Calculated properties

Within DFT-HSE06, AlHBr (#12) (at the lattice parameters of InHBr) is found to have a calculated band gap of 2.26 eV. Ti2TaC (#194) was studied in OFR2, where its density of states within about 0.2 eV of the Fermi level equals 0.909 states/eV per atom. Within DFT-HSE06, Ti2Hf2O (#123) (+1% [110] uniaxial strain) is found to have a lowest optical phonon at the zone centre (negative if imaginary) of 119.7 cm⁻¹. MnSr2O2Cl2 (#139) (+0.8% [001] uniaxial strain) was studied in MS1, where its net magnetic moment equals 0.71 μB/atom. TiZrBe4 (#71) was studied in DFT-r2SCAN, where its volume equals 12.5 Å³/atom. Ni8Sn (I4/mmm) (-3% biaxial strain in the (001) plane) was studied in HSE03 (remark: doubtful), where its energy relative to the unstrained cell equals 22.73 meV/atom and its mean in-plane stress, positive in tension equals -10.69 GPa. Within DFT-PBEsol, In5AlAs6 (P-4m2) is found to have an elastic constant C44 of 36.70 GPa, a Poisson's ratio (Hill average) of 0.293, a Vickers hardness (empirical estimate) of 4.188 GPa, a longitudinal speed of sound in a polycrystal of 4.211 km/s, a transverse speed of sound in a polycrystal of 2.279 km/s and an elastic Debye temperature of 251.7 K. PbScIO6 (#149) was studied in DFT-HSE06, where its calculated smallest direct gap equals 3.559 eV. Within N12, TiZnCu2S4 (#121) (remark: without LO-TO splitting) is found to have a highest zone-center phonon frequency of 415 cm-1. GaNi2Zn (#123) was studied in DFT-r2SCAN, where its formation energy equals -0.32 eV/atom. KLiZnTe2 (I-4m2) was studied in DFT-r2SCAN, where its mean electronic relative permittivity equals 5.486, its long-wavelength refractive index (mean over directions) equals 2.342 and its birefringence (extraordinary less ordinary index) equals -0.173. As measured, InSe (phase not stated) has a density of 5.55 g/cm³. Within DFT-r2SCAN, InSe (#58) is found to have a density of 5.809 g/cm³, a mean distance to the nearest neighbour of 2.648 Å, a lattice constant a of 4.851 Å, a lattice constant b of 11.04 Å, a lattice constant c of 4.137 Å and a mean distance from the Se site to its 3 nearest neighbours of 2.675 Å. InScYN3 (#44) was studied in PBE0, where its calculated band gap equals 2.99 eV. Within DFT-r2SCAN, Al4CuIr2Ru (#99) is found to have a resistivity from phonons at 300 K (in the basal plane) of 8.041 μΩ cm, a resistivity from phonons at 300 K (along c) of 10.27 μΩ cm, an electron-phonon coupling constant λ of 0.185 and an electrons' mean free path at 300 K of 25.07 nm. Within DFT-HSE06, Cd2Mg2SeS3 (#1) (remark: doubtful: it includes the strain energy of another functional's geometry) is found to have an energy of mixing from MgCdSe2 and MgCdS2 in the Pc structure of 11.62 meV/atom. Ag3Ta (#187) was studied in DFT-r2SCAN, where its density of states within about 0.2 eV of the Fermi level equals 0.435 states/eV per atom, its mean Fermi velocity equals 6.748 10⁵ m/s, its Drude plasma energy (mean over directions) equals 6.016 eV, its Drude plasma energy (in the basal plane) equals 6.839 eV, its Drude plasma energy (along c) equals 3.879 eV and its resistivity times mean free path, ρλ (mean over directions) equals 11.28 10⁻¹⁶ Ω m². Within MACE-MPA-0 (machine-learned potential), antiperovskite La3InO (Pm-3m) is found to have a lowest optical phonon at the zone centre (negative if imaginary) of 64.56 cm⁻¹. Sc4CaSrO8 (#216) was studied in MACE-MPA-0 (machine-learned potential), where its formation energy equals -3.50 eV/atom. Within DFT-r2SCAN, AlIr2Mn (#225) (at the lattice parameters of MnCo2Al) is found to have a lowest optical phonon at the zone centre (negative if imaginary) of 226.2 cm⁻¹. Within DFT-PBEsol, AlAuV4C2 (#187) is found to have an elastic constant C33 of 349.1 GPa, an elastic constant C44 of 115.2 GPa, a Poisson's ratio (Hill average) of 0.248, a longitudinal speed of sound in a polycrystal of 6.787 km/s, a transverse speed of sound in a polycrystal of 3.930 km/s and an elastic Debye temperature of 568.7 K. Within DFT-r2SCAN, VTiGe (#129) ([001]–[110] shear strain: +1.2%) is found to have a mean distance to the nearest neighbour of 2.567 Å, a shortest distance from V to its first shell of neighbours of 2.519 Å and a longest distance from V to its first shell of neighbours of 2.583 Å. CdHgSe2 (#8) (at the lattice parameters of HgCdS2) was studied in DFT-PBEsol (remark: without LO-TO splitting), where its highest zone-center phonon frequency equals 237 cm-1. Within HISS, GaCuPdRu (#47) is found to have a calculated band gap of 0.00 eV. Within PET-MAD-S 1.6 (machine-learned potential), GaZnY2 (#38) is found to have a shear modulus (Hill average) of 24.09 GPa, a Young's modulus (Hill average) of 63.51 GPa, a Poisson's ratio (Hill average) of 0.318, a longitudinal speed of sound in a polycrystal of 4.074 km/s, a transverse speed of sound in a polycrystal of 2.103 km/s and an elastic Debye temperature of 243.5 K. Be2Zn4S5Se (P3m1) was studied in DFT-r2SCAN, where its volume equals 18.4 Å³/atom. Within rVV10, LaBrI2 (Cmcm) (-3% biaxial strain in the (010) plane) (remark: without LO-TO splitting) is found to have a highest zone-center phonon frequency of 164 cm-1. LiHfNO (P-6m2) was studied in DFT-r2SCAN, where its density equals 7.600 g/cm³, its mean distance to the nearest neighbour equals 2.083 Å, its lattice constant a equals 3.607 Å, its lattice constant c equals 4.177 Å and its mean distance from the Hf site to its 5 nearest neighbours equals 2.085 Å. Within rVV10, WTaSe3S (#6) ((001) biaxial strain, ε = -0.75%) is found to have a density of states within about 0.2 eV of the Fermi level of 0.554 states/eV per atom, an energy relative to the unstrained cell of 1.676 meV/atom and a mean in-plane stress, positive in tension of -1.598 GPa. Within HSE06+D3, C2BiO3 (C2/m) (-1.6% biaxial strain in the (100) plane) is found to have a lattice constant a of 10.25 Å, a lattice constant b of 7.782 Å, a lattice constant c of 4.243 Å, a density of 5.542 g/cm³, a mean distance to the nearest neighbour of 1.537 Å and a shortest distance from Bi to its first shell of neighbours of 2.113 Å. Within r2SCAN+rVV10, Ga4InP3As2 (#160) (+1% [11-20] uniaxial strain) is found to have a calculated band gap of 1.12 eV. Within DFT-PBEsol, W4Nb (#139) is found to have a density of states within about 0.2 eV of the Fermi level of 0.344 states/eV per atom, a shear modulus (Hill average) of 136.8 GPa, a Young's modulus (Hill average) of 354.9 GPa, an elastic constant C11 of 505.7 GPa, an elastic constant C12 of 187.7 GPa and an elastic constant C13 of 186.5 GPa. YSn3As4 (Pm-3m) was studied in PET-OMAD-S (machine-learned potential), where its bulk modulus equals 71 GPa.